- MoN₉ (molybdenum nitride) [No. 87], (120) surface plane: r2SCAN meta-GGA WF 4.2 eV
- (100)-oriented cubic zirconium monocarbide surface: r2SCAN meta-GGA WF 4.1 eV; vs lab value: ZrC (Fm-3m): work function = 3.8 eV
- HfCuSi [Pnma], (112) surface: r2SCAN meta-GGA WF 4.3 eV
- (310)-oriented intermetallic Mn₂CoZn surface [No. 136]: r2SCAN meta-GGA WF 4.2 eV
- (111)-oriented intermetallic TiPd₂Zn surface [No. 225]: DFT (PBEsol) WF 4.8 eV
- Zr₃O (zirconium oxide) [No. 180], (101̄2) surface plane: DFT (PBEsol) WF 3.4 eV
- (111)-oriented intermetallic LiMnAl₂ surface [No. 225]: r2SCAN meta-GGA WF 3.6 eV
- (112)-oriented intermetallic Na₂MgIn₇ surface [No. 115]: r2SCAN meta-GGA WF 3.8 eV
- ZnSn₂Sb₂ (zinc tin antimonide) [No. 141], (001) surface plane: r2SCAN+rVV10 WF 4.1 eV
- (100)-oriented intermetallic Mn₂CoAl surface [No. 136]: r2SCAN meta-GGA WF 4.3 eV
- (101̄)-oriented Fe₆SiB surface [No. 11]: r2SCAN meta-GGA WF 4.2 eV
- MnGa [I41/amd], (001) surface: r2SCAN meta-GGA WF 4.5 eV
- Mn₂Rh₂H (manganese rhodium hydride) [No. 64], (110) surface plane: r2SCAN meta-GGA WF 4.2 eV
- Fe2Co4AlGe [P4/mmm], (001) surface: r2SCAN meta-GGA WF 4.2 eV
- LaMn₂Si₂ (lanthanum manganese silicide) [No. 139], (105) surface plane: r2SCAN meta-GGA WF 3.5 eV
- (111)-oriented intermetallic Na₂Mg₃Pb₂ surface [No. 132]: r2SCAN meta-GGA WF 2.7 eV
- NbMnAs (niobium manganese arsenide) [No. 62], (013) surface plane: r2SCAN meta-GGA WF 4.0 eV
- V₂Fe₄BeSi (vanadium iron beryllium silicide) [No. 123], (112) surface plane, non-spin-polarized: r2SCAN meta-GGA WF 4.8 eV
- FeCoSi [P-62m], (10-11) surface: r2SCAN meta-GGA WF 4.5 eV
- TiMnRu₂Si₂ (titanium manganese ruthenium silicide) [No. 164], (112̄0) surface plane, non-spin-polarized: DFT (PBEsol) WF 4.7 eV
- MnFe₂B (manganese iron boride) [No. 62], (110) surface plane: DFT (PBEsol) WF 4.9 eV
- Sc₃CoAs₂ (scandium cobalt arsenide) [No. 62], (201) surface plane, non-spin-polarized: r2SCAN meta-GGA WF 3.6 eV
- Ti₃V₂N₅ (titanium vanadium nitride) [No. 194], (101̄2) surface plane: r2SCAN meta-GGA WF 3.8 eV
- (201)-oriented intermetallic PdIn surface [No. 198]: DFT (PBEsol) WF 4.5 eV